First-principles data

Ba12Hf6O36TiZr5 (P-3m1) | r2SCAN | E_form -3.61 eV atom⁻¹
Li11NaP4 (Pm-3m) | r2SCAN+rVV10 | rigidity modulus 40 GPa | modulus of elasticity in tension 93 GPa
3R-copper aluminum oxide, temperature: 300, grain: 20, mass of: Cu, mass: 254.0 | Boltzmann equation in the hybrid HSE06, with Cu's mass set to 254 | HSE06 Boltzmann-transport mean phonon thermal conductivity at 300 K with mass substitution on one element 57.06 W/(m·K) | largest principal value of the HSE06 BTE lattice thermal conductivity tensor at 300 K after mass substitution on one element 69.93 W/(m·K) | smallest principal value of the HSE06 BTE lattice thermal conductivity tensor at 300 K with the mass of one element artificially altered 50.62 W/(m·K) | lattice thermal conductivity anisotropy ratio κ_max/κ_min at 300 K (BTE, HSE06, one element's mass changed) 1.38 | HSE06-BTE mean phonon thermal conductivity κ_ph at 300 K with no isotope disorder and the mass of one element substituted 60.05 W/(m·K) | HSE06-BTE average phonon linewidth normalized by frequency at 300 K with mass substitution on one element 0.85 %
As3Sb4Sn (Pm) | r2SCAN | mean atomic volume 28.0 A^3/atom
KNa9In2O8 (Pnma), (010) surface, another cut | r2SCAN (remark: may be polar) | surface energy per unit area 0.99 J m-2
B3CuS4 (C2/m), (001) slab | r2SCAN (remark: may be polar) | surface energy per unit area 0.47 J m-2
CdCs2HgMgTe4 (I222) | r2SCAN+rVV10 | K_0 20 GPa
YRh2 (Fd-3m) | r2SCAN | ρ(300 K) for 8 nm × 8 nm wire (r2SCAN, SOC-corrected where applicable) 45.9 μΩ·cm | Drude momentum relaxation time of electrons at 300 K in r2SCAN, with any spin-orbit coupling correction included 14.5 fs | electron-phonon resistivity at 77 K in the Ziman approximation 4.20 μΩ·cm | unscreened free-carrier plasma energy (r2SCAN meta-GGA, any SOC correction included) 3.71 eV | temperature coefficient of the phonon-limited resistivity at 300 K (r2SCAN, with any spin-orbit correction) 0.355 % per K | resistivity anisotropy ρ_max/ρ_min (r2SCAN, with any spin-orbit correction) 1.00
HgZnSeS (R3m) | HSE06+D3 | computed lowest direct bandgap 1.28 eV | crystal density 6.66 g/cm^3 | energy relative to competing phases 67 meV/atom
AsSb3Zn2 (P4_1), (103) slab | r2SCAN (remark: may be polar) | surface energy per unit area 0.47 J m-2
Au2In3 (P6_3/mmc) | r2SCAN | rigidity modulus 20 GPa | modulus of elasticity in tension 56 GPa
Ga2GeN4Zn (I-42m), temperature: 300 | PBEsol | κ_lat,c (300 K, BTE, PBEsol) 90.57 W/(m·K)
Mg2S3Zr (P-3m1) | r2SCAN+rVV10 | spectral width of the transparent region above the lowest plasmon frequency 0.00 eV | bandwidth of hyperbolic dispersion 1.16 eV | chroma C* 20 | CIELAB L* 47 | a* 19 | b* color value (+ yellow, − blue) 6
Na6O4Zn (P6_3mc) | r2SCAN | mean linear thermal expansion coefficient at 300 K within the full quasi-harmonic approximation (r2SCAN) 21.8 ×10⁻⁶ K⁻¹ | proportion of the positive part of the thermal expansion coefficient α at 300 K cancelled by phonons with Grüneisen parameter γ < 0, from the r2SCAN functional 0.00 % | r2SCAN mismatch in average coefficient of linear thermal expansion at 300 K against a target of 17 × 10⁻⁶/K 2.9 ×10⁻⁶ K⁻¹
BiZnAlSe4 (P4/nnc) | r2SCAN+rVV10 | total magnetic moment per atom 0.00 Bohr magnetons per atom
aluminum monoselenide (P6_3/mmc) | r2SCAN+rVV10 | E_form -0.82 eV atom⁻¹
CsInSb4 (C2), temperature: 300 | derived from AMSET without the carriers' screening of phonons (r2SCAN's bands fitted to HSE06's, with spin-orbit coupling), and from the phonons' Boltzmann equation (r2SCAN+rVV10) | ZT_max (n-type, T = 600 K, κ_ph scaled from 300 K) 1.97
O5Sc6 (C2/m) | PBEsol | K_0 167 GPa
TlBa2NbO6 (R-3), (11-26) surface | r2SCAN | surface energy per unit area 1.11 J m-2
CuO6TaV (P2_1/c) | r2SCAN | mean atomic volume 10.8 A^3/atom
Al2F3H3 (R32) | r2SCAN | rigidity modulus 56 GPa | modulus of elasticity in tension 115 GPa
AsInMg4Se4 (R3m) | r2SCAN | mean atomic volume 26.9 A^3/atom
MgGa(CN2)2(OH) (Cc) | r2SCANh | electronic contribution to the dielectric constant 3.42 | lowest optical phonon frequency ω_opt(Γ) 51 cm⁻¹ | highest zone-centre vibrational frequency including the LO shift 3772 cm⁻¹
LiZr3Co3SnBi2 (P3m1) | r2SCAN+rVV10 | mean atomic volume 17.8 A^3/atom
GeSn3 (Pmn2_1) | PBEsol | mean atomic volume 31.6 A^3/atom
Ge4O9Rb2 (P6_3/m) | r2SCAN0 | total magnetic moment per atom 0.00 Bohr magnetons per atom
gallium telluride (I4/mcm), (110) slab | r2SCAN+rVV10 | IP 4.58 eV; vs lab value: GaTe (C2/m): ionisation energy 4.95 eV
niobium triiodide (Pmmn) | r2SCAN+rVV10 | total magnetic moment per atom 0.00 Bohr magnetons per atom
HgCd3Se4 (P63mc) | r2SCAN+rVV10 | largest eigenvalue of κ_lat (r2SCAN, phonon BTE, T = 300 K) 1.34 W/(m·K)
Mg3NiO4 (Pm-3m) | r2SCAN+U, with HSE06's ε∞ | low-frequency dielectric constant 10.0
Bi3O12Sr5 (P-1) | r2SCAN | crystal density 6.75 g/cm^3 | energy relative to competing phases 8 meV/atom | cohesive energy per atom 4.64 eV atom⁻¹ | electronic density of states at the Fermi level N(E_F) 0.14 per eV per atom
GeS (C2/m) | r2SCAN+D4 | rigidity modulus 19 GPa | modulus of elasticity in tension 46 GPa